r2SCAN predicts that Pb$_2$PO$_4$I (space group P-1, #2) has a volume of 20.1 Å³/atom.

the RPA on the volume (on PBEsol's orbitals) gives ZrSn(BO3)2 (space group R-3) a volume by the RPA of 12.12 Å³ per atom.

As measured, GaAs (F-43m) has a formation enthalpy of -17 kcal/mol (298 K). r2SCAN+rVV10 gives wurtzite GaAs (space group P6$_3$mc, #186) a formation energy of -0.43 eV/atom.

G₀W₀@HSE06 predicts that CrVO3 (space group R3c) (start: HSE06) has a band gap by G0W0 from HSE06 of 3.26 eV, a least direct gap within one spin by G0W0 from HSE06 of 3.29 eV, a splitting of the conduction edge between the spins by G0W0 from HSE06 of 0.00 eV and a splitting of the valence edge between the spins by G0W0 from HSE06 of 0.00 eV.